Simulation summary

[PBEsol on r2SCAN+rVV10 geometries] perovskite BaZrO3 with 1 Zr replaced by Zn and 2 Ba by La in a supercell of 8 formula units, lowest-energy configuration found, zero stress, space group P1, pseudocubic axes with a ≤ b ≤ c (remark: not checked against measurements): average zirconium Born charge along a = 5.82 e, mean Born effective charge Z*_bb of Zr = 5.82 e, mean Zr Born charge Z* parallel to the c axis = 5.86 e, average zinc Born charge along a = 2.74 e, mean Born effective charge Z*_bb of Zn = 2.66 e, mean Zn Born charge Z* parallel to the c axis = 2.64 e